Formula	Symmetry	System	Method	Remark	Result
Mg<sub>2</sub>TiS<sub>4</sub>	#74	-	rev-vdW-DF2	-	ρ<sub>calc</sub> 2.63 g/cm^3; E<sub>hull</sub> (compound itself excluded from the hull) 83 meV atom⁻¹
Mg<sub>2</sub>Sn(CN<sub>2</sub>)N<sub>2</sub>	#164	-	r2SCAN, from the elastic constants	-	polycrystalline P-wave velocity V<sub>P</sub> 6.85 km/s; v<sub>t</sub> (polycrystal) 3.22 km/s; Debye temperature (T<sub>D</sub>) derived from the elastic tensor 424 K
NaThSb2	Pbcm	(010) surface	r2SCAN+rVV10	-	work function 3.9 eV
Li2MgGa	R-3m	(01-15) surface	r²SCAN	-	γ<sub>surf</sub> 0.7 J/m^2
CsSrAsO<sub>3</sub>	#198	-	an optimally tuned hybrid (PBE-based)	-	tuned amount of Fock exchange in the short range 36.2 %; mean-square spread of the Wannier orbital chosen for optimal tuning 3.78 Å²
LiMnF<sub>3</sub>	#158	-	r2SCAN+U	-	ρ<sub>calc</sub> 3.47 g/cm^3; E<sub>hull</sub> (compound itself excluded from the hull) 55 meV atom⁻¹
MgNi<sub>3</sub>O<sub>7</sub>	#173	-	r²SCAN	-	computed electronic band gap 1.1 eV
KHg<sub>2</sub>NbMo<sub>2</sub>Te<sub>2</sub>Se<sub>4</sub>	#8	-	r2SCAN+rVV10	-	heat of formation -0.6 eV atom⁻¹
CdZnS<sub>2</sub>	#160	-	r2SCAN with the gap of HSE06, with independent particles	-	largest principal static electronic refractive index n(0) 2.32; effective single-oscillator energy 6.4 eV
langbeinite-type Tl<sub>2</sub>Ni<sub>2</sub>(SO<sub>4</sub>)<sub>3</sub>	-	temperature: 300	Boltzmann equation in r2SCAN+U	-	mean relative phonon linewidth at 300 K (r2SCAN+U) 6.7 %; fraction of the lattice thermal conductivity from wave-like tunneling at 300 K in r2SCAN with a Hubbard U correction 57 %
wurtzite BeTe	-	-	r2SCAN+rVV10	-	heat of formation -0.5 eV atom⁻¹
NbVTe<sub>2</sub>Cl<sub>6</sub>O<sub>2</sub>F<sub>8</sub>	#8	-	r2SCAN+rVV10	-	ρ<sub>calc</sub> 3.63 g/cm^3; E<sub>hull</sub> (compound itself excluded from the hull) 34 meV atom⁻¹; cohesive energy of the solid 3.97 eV atom⁻¹
MgTi<sub>2</sub>N<sub>3</sub>	#71	-	PBEsol	-	volume 9 Å^3/atom
Ta4WAs5	I41	(125) surface	r2SCAN+rVV10	-	γ<sub>surf</sub> 2.2 J/m^2
Al3Te5	Pmma	-	r2SCAN with the gap of HSE06, with independent particles	-	imaginary part of the film's refractive index at 248 nm 1.92; real part of the film's complex refractive index at 248 nm 2.81
(001)-oriented Bi<sub>8</sub>TiF<sub>6</sub> surface	#11	-	r²SCAN	perhaps lowered by a distortion	γ<sub>surf</sub> 0.1 J/m^2